DFT results

DFT-HSE06 gives Sr2BiSbO6 (P2_1/c, No. 14) a computed lowest direct bandgap of 3.98 eV, a computed band gap with SOC of 2.80 eV and a computed lowest direct energy gap with spin–orbit effects of 3.39 eV.
DFT-r2SCAN predicts that Ga2GeSe4 (Cccm, No. 66) has an average QTAIM atomic volume of Ga of 13.5 Å3, an average QTAIM atomic volume of Ge of 20.7 Å3 and an average QTAIM atomic volume of Se of 30.0 Å3.